Compound	Symmetry	System	Method	Result
ordered Mg0.5Zn0.5O	No. 8	point defect v_Mg⁰ (site 2 of 3), 36-atom supercell, elemental reference states	MACE-MPA-0 (machine-learned potential)	energy of formation 6.60 eV
InScSi2O7	No. 5	point defect Ga_Si, site fraction 1/6	r2SCAN+D3(BJ)-ATM	M_tot per cell 1 Bohr magnetons; largest local spin magnetic moment μ_spin 0.329 Bohr magnetons